PW6B95-D3(BJ)//ωB97X-D3(BJ) predicts that the post-reaction complex for the gas-phase ligand metathesis InH2F + BH3 → InH3 + BH2F (singlet spin state) (remark: not checked against measurements) has an enthalpy at 298 K relative to the separated reactants of -134.0 kJ/mol.

PBE0-D3(BJ)//ωB97X-D3(BJ) predicts that an intermediate of the gas-phase oxidative addition NiCl2 + N2H4 → Ni(NH2)2Cl2 (triplet, with both the old and the new bonds) (remark: not checked against measurements) has an enthalpy at 298 K relative to the separated reactants of -116.1 kJ/mol.

PW6B95-D3(BJ)//ωB97X-D3(BJ) (ωB97X-V for some structures) gives the reactant complex of the gas-phase silylation Ni(acac)2 + SiH2Cl2 → Ni(SiHCl2)(acac) + Hacac (triplet; Hacac: acetylacetone (enol), acac: acetylacetonate) (remark: not checked against measurements; a ground state's spin is unsure) an enthalpy at 298 K relative to the separated reactants of -32.4 kJ/mol.

ωB97M-V//ωB97X-D3(BJ) gives the product complex of the gas-phase ligand exchange Ta(CH3)2Cl3 + Al(CH3)3 → Ta(CH3)3Cl2 + Al(CH3)2Cl (singlet) (remark: not checked against measurements) an enthalpy at 298 K relative to the separated reactants of -75.7 kJ/mol.

PBE0-D3(BJ)//ωB97X-D3(BJ) gives the product complex of the gas-phase abstraction Al(CH3CH(CH3)O)(CH3)2 + NH2 → Al(CH3CH(CH2)O)(CH3)2 + NH3 (doublet spin state) (remark: not checked against measurements) an enthalpy at 298 K relative to the separated reactants of -124.4 kJ/mol.

PW6B95-D3(BJ)//ωB97X-D3(BJ) gives the gas-phase adduct of Ti(CH3O)3I with CH3OH preceding protonolysis to Ti(CH3O)4 and HI (singlet spin state) (remark: not checked against measurements) an enthalpy at 298 K relative to the separated reactants of -43.5 kJ/mol.

r2SCAN-D4//ωB97X-D3(BJ) gives an intermediate in the gas-phase ligand metathesis W(CH3)6 + AlH3 → WH(CH3)5 + AlH2(CH3) (singlet state, old and new bonds both present) (remark: not checked against measurements) an enthalpy at 298 K relative to the separated reactants of -111.6 kJ/mol.

r2SCAN-D4//ωB97X-D3(BJ) predicts that the reactant complex of the gas-phase abstraction ScCp2Cl + SiCl3 → ScCp2 + SiCl4 (doublet spin state) (remark: not checked against measurements) has an enthalpy at 298 K relative to the separated reactants of -56.9 kJ/mol.

ωB97M-V//ωB97X-D3(BJ) gives the gas-phase adduct of Al(C2H5)2Cl with HCl preceding protonolysis to Al(C2H5)Cl2 and C2H6 (singlet spin state) (remark: not checked against measurements) an enthalpy at 298 K relative to the separated reactants of -30.9 kJ/mol.

r2SCAN-D4//ωB97X-D3(BJ) gives the pre-reaction complex of the gas-phase ligand exchange WOF4 + SiH2Cl2 → WH(O)F3 + SiHCl2F (singlet spin state) (remark: not checked against measurements) an enthalpy at 298 K relative to the separated reactants of -27.0 kJ/mol.

ωB97M-V//ωB97X-D3(BJ) predicts that the product complex of the gas-phase silylation Ru(CH2CHCH2)2(cod) + SiH4 → Ru(CH2CHCH2)(SiH3)(cod) + CH3CHCH2 (singlet; cod: 1,5-cyclooctadiene) (remark: not checked against measurements) has an enthalpy at 298 K relative to the separated reactants of -34.8 kJ/mol.

PW6B95-D3(BJ)//ωB97X-D3(BJ) predicts that the pre-reaction complex of the gas-phase ligand exchange SnH3(CH3) + BH3 → SnH4 + BH2CH3 (singlet spin state) (remark: not checked against measurements) has an enthalpy at 298 K relative to the separated reactants of -70.7 kJ/mol.

r2SCAN-D4//ωB97X-D3(BJ) gives an intermediate in the gas-phase ligand metathesis CoCl2 + AlI3 → CoClI + AlClI2 (quartet, with both the old and the new bonds) (remark: not checked against measurements) an enthalpy at 298 K relative to the separated reactants of -157.0 kJ/mol.

PBE0-D3(BJ)//ωB97X-D3(BJ) gives the reactant complex of the gas-phase protolysis Ir(cod)Cp + HCOOH → Ir(HCOO)(cod) + CpH (singlet; cod: 1,5-cyclooctadiene) (remark: not checked against measurements) an enthalpy at 298 K relative to the separated reactants of -35.7 kJ/mol.

ωB97M-V//ωB97X-D3(BJ) gives the pre-reaction complex of the gas-phase ligand exchange MoF5 + AlH(CH3)2 → MoHF4 + Al(CH3)2F (doublet spin state) (remark: not checked against measurements) an enthalpy at 298 K relative to the separated reactants of -134.3 kJ/mol.

PBE0-D3(BJ)//ωB97X-D3(BJ) gives the reactant complex of the gas-phase abstraction Mo((CH3)3CN)2(N(CH3)2)2 + OH → Mo((CH3)3CN)2(CH3NCH2)(N(CH3)2) + H2O (doublet spin state) (remark: not checked against measurements) an enthalpy at 298 K relative to the separated reactants of -149.7 kJ/mol.

PBE0-D3(BJ)//ωB97X-D3(BJ) gives the reactant complex of the gas-phase ligand exchange Cu(P(CH3)3)(acac) + Zn(C2H5)2 → Cu(P(CH3)3)(C2H5) + Zn(C2H5)(acac) (singlet; acac: acetylacetonate) (remark: not checked against measurements) an enthalpy at 298 K relative to the separated reactants of -64.0 kJ/mol.

PBE0-D3(BJ)//ωB97X-D3(BJ) predicts that the product complex of the gas-phase protolysis YCp3 + HCOOH → Y(HCOO)Cp2 + CpH (singlet spin state) (remark: not checked against measurements) has an enthalpy at 298 K relative to the separated reactants of -105.7 kJ/mol.

PBE0-D3(BJ)//ωB97X-D3(BJ) predicts that the pre-reaction complex of the gas-phase ligand exchange RhCl(PF3)2 + Al(C2H5)3 → Rh(C2H5)(PF3)2 + Al(C2H5)2Cl (singlet spin state) (remark: not checked against measurements) has an enthalpy at 298 K relative to the separated reactants of -147.7 kJ/mol.

PW6B95-D3(BJ)//ωB97X-D3(BJ) predicts that the reactant complex of the gas-phase abstraction Co(acac)2 + CH3 → Co(CH3C(O)CHC(CH2)O)(acac) + CH4 (quintet; acac: acetylacetonate) (remark: not checked against measurements) has an enthalpy at 298 K relative to the separated reactants of -6.7 kJ/mol.

ωB97M-V//ωB97X-D3(BJ) gives the reactant complex of the gas-phase insertion NiCl2 + SiCl2 → Ni(SiCl3)Cl (triplet) (remark: not checked against measurements) an enthalpy at 298 K relative to the separated reactants of -121.2 kJ/mol.

r2SCAN-D4//ωB97X-D3(BJ) predicts that the reactant complex of the gas-phase oxidative addition Cu(acac) + HCl → CuH(acac)Cl (singlet; acac: acetylacetonate) (remark: not checked against measurements) has an enthalpy at 298 K relative to the separated reactants of -64.7 kJ/mol.

ωB97M-V//ωB97X-D3(BJ) gives the product complex of the gas-phase abstraction Rh(C2H4)2(acac) + O → Rh(CH3C(O)CHC(CH2)O)(C2H4)2 + OH (triplet; acac: acetylacetonate) (remark: not checked against measurements) an enthalpy at 298 K relative to the separated reactants of -145.0 kJ/mol.

ωB97M-V//ωB97X-D3(BJ) gives the post-reactive complex in the gas-phase reaction of Nb(CH3O)5 with HCOOH to give Nb(CH3O)4(HCOO) and CH3OH (singlet spin state) (remark: not checked against measurements) an enthalpy at 298 K relative to the separated reactants of -109.3 kJ/mol.